First-principles data

HSE06 gives H4PdO2I2 (No. 53) (under an applied pressure of 2.5 GPa) an onset energy of strong light absorption (abs. coeff. 10/μm) of 1.955 eV, a spectral reflectance at 589 nm of 30.24 %, an index of refraction n for 589 nm light of 3.130, an imaginary refractive index (589 nm) of 0.944, an index of refraction n for 193 nm light of 2.208 and an imaginary refractive index (193 nm) of 0.290. HSE06 predicts that Pd6Co (C2/m) (on the lattice of Pd6Pt) has a magnetic moment of 0.63 μ_B/atom. HSE06 gives AgCu (No. 11) a computed band-gap energy of 0.00 eV. HSE06+D3 predicts that SeBr3 (No. 8) has a computed band-gap energy of 2.30 eV. r²SCAN gives Ga6P2AsSb3 (No. 156) a volume per atom of 24.9 Å³ per atom. MACE-MPA-0 (machine-learned potential) predicts that Cs3RbNa2BiAs (P3m1) has a lowest ω_opt(Γ) (< 0 if imaginary) of 27.80 cm^-1. MS2 predicts that Al3MnNiPtZr3 (No. 174) (remark: doubtful: it includes the strain energy of another functional's geometry) has a heat of formation of -0.69 eV atom⁻¹. MACE-MPA-0 (machine-learned potential) predicts that γ-titanium aluminide (No. 123) has a volume per atom of 16.1 Å³ per atom. SCAN predicts that Hg3S2Se (No. 115) has a computed band-gap energy of 0.00 eV. r²SCAN predicts that AgZrLaN (No. 63) ((100) plane strained biaxially by -2%) has a volume per atom of 19.2 Å³ per atom. r²SCAN gives AlB2-type zirconium diboride (ε_[1-100] = -1%, uniaxial) a length of lattice vector a of 3.144 Å, a unit-cell parameter c of 3.562 Å, a density of 6.116 g cm⁻³, an average nearest-neighbor distance of 2.052 Å, a shortest center-to-vertex distance in the B coordination polyhedron of 1.808 Å and a longest B bond length in the first coordination shell of 1.825 Å. Measurements on unstrained ZrB2 (C32, P6/mmm) find a = 3.169, c = 3.532 Å. Measurements on unstrained ZrB2 (P6/mmm) find a density of 6.1 g/cm³ (pore-free). GGA-PBEsol predicts that YLi2NaP2 (No. 164) has a CBM effective mass of 0.41 m_e.